We ran DFT (r2SCAN) on a neutral Ru vacancy in ReB2-type RuB2 (P63/mmc) (Ru-rich) and found that its energy of formation with atoms fixed at their unrelaxed positions is 4.03 eV and its change in net magnetic moment is 0.0 μ_B. When a neutral platinum vacancy (V_Pt) in orthorhombic tantalum platinum sulfide Ta₂Pt₃S₈ (Pbam) (under Pt-rich growth conditions, 2a site at x = 0, y = 0, z = 0) is calculated with DFT (r2SCAN), the energy of formation with atoms fixed at their unrelaxed positions is 3.15 eV and the change in net magnetic moment is 0.0 μ_B. When a neutral tin vacancy (V_Sn) in hexagonal tin tantalum sulfide SnTaS₂ (P6₃/mmc) (Sn-rich conditions) is calculated with DFT (r2SCAN), the energy of formation with atoms fixed at their unrelaxed positions is 0.41 eV and the change in net magnetic moment is 0.0 μ_B. When a neutral scandium vacancy (V_Sc) in tetragonal Ba₃Sc₂Cr₂As₂O₅ (I4/mmm) (Sc-rich conditions) is calculated with DFT (r2SCAN), the energy of formation with atoms fixed at their unrelaxed positions is 12.89 eV and the change in net magnetic moment is 0.0 μ_B. When a neutral oxygen vacancy (V_O) in monoclinic gadolinium niobate (Wyckoff site 8f, x = 0.24, y = 0.47, z = 0.2, O-rich chemical potential) is calculated with DFT (r2SCAN), the energy of formation with atoms fixed at their unrelaxed positions is 6.21 eV and the change in net magnetic moment is 0.0 μ_B. When a neutral copper vacancy (V_Cu) in tetragonal calcium copper phosphide CaCu₄P₂ (P4₂/mnm) (Cu-rich conditions) is calculated with DFT (r2SCAN), the energy of formation with atoms fixed at their unrelaxed positions is 0.59 eV and the change in net magnetic moment is 0.0 μ_B. We ran DFT (r2SCAN) on a neutral yttrium vacancy (V_Y) in hexagonal Y₅Ge₃C (P6₃/mcm) (Wyckoff position 4d (1/3, 2/3, 0), Y-rich conditions) (remark: Another defect let the crystal relax to a form that is 5 meV per atom lower, so the crystal may be unstable, though in a metal so small a gain may come from the sampling of k-points) and found that its energy of formation with atoms fixed at their unrelaxed positions is 3.34 eV. We ran DFT (r2SCAN) on a neutral zinc vacancy (V_Zn) in tetragonal CdZnSi₂As₄ (I-4) (Zn-rich conditions) and found that its energy of formation with atoms fixed at their unrelaxed positions is 2.90 eV and its change in net magnetic moment is 0.0 μ_B. We ran DFT (r2SCAN) on a neutral oxygen vacancy (V_O) in tetragonal barium strontium titanium oxide Ba₇SrTi₈O₂₄ (I4mm) (Wyckoff position 8d at (0.25, 0, 0.87), in the O-rich limit) and found that its energy of formation with atoms fixed at their unrelaxed positions is 6.37 eV and its change in net magnetic moment is 0.0 μ_B. When a neutral C vacancy in Ti5C4N (Immm) (site 4j at 0.5 0 0.1, C-rich) is calculated with DFT (r2SCAN), the energy of formation with atoms fixed at their unrelaxed positions is 1.54 eV and the change in net magnetic moment is 0.0 μ_B. We ran DFT (r2SCAN) on a neutral chromium vacancy (V_Cr) in monoclinic magnesium chromium tantalum nitride Mg₂CrTaN₄ (P2/m) (Cr-rich conditions) and found that its energy of formation with atoms fixed at their unrelaxed positions is 7.43 eV. We ran DFT (r2SCAN) on a neutral tantalum vacancy (V_Ta) in orthorhombic BiTaO₄ (bismuth tantalate) (Pnna) (Ta-rich conditions) and found that its energy of formation with atoms fixed at their unrelaxed positions is 20.57 eV.